DFT results

crystal; case; theory; remark; result
AlN; As_{N} defect, spin magnetic moments of 2 and 1 μB in charge states +2 and +1, respectively; HSE06 hybrid DFT; the spin is unsure; "ΔQ in the one-dimensional configuration coordinate diagram (+2/+1) 1.55 amu^½ Å; maximum atomic displacement between charge states +2 and +1 0.13 Å"
β-SiC; Sc_{Si} defect, spin magnetic moments of 0 and 1 μB in charge states +1 and 0, respectively; HISS; "the spin is unsure; may be a broken-symmetry spin state"; "ΔQ in the one-dimensional configuration coordinate diagram (+1/0) 1.21 amu^½ Å; maximum atomic displacement between charge states +1 and 0 0.17 Å"